Simulation summary

GGA-PBEsol predicts that the (100) surface of HfTiO4 (P-421m) (4.7 Å film) has a theoretical E_gap of 3.70 eV. When HfTiO4 (orthorhombic, Pbcn) is measured, the optical gap is 3.42 eV (film, annealed, indirect allowed transition, XPS Hf:Ti 0.38:0.62, optical absorption).
SCAN gives the (112̄0) surface plane of rhombohedral GaAl₄P₄As (#160) (film 7.8 angstroms in thickness) a theoretical E_gap of 1.64 eV.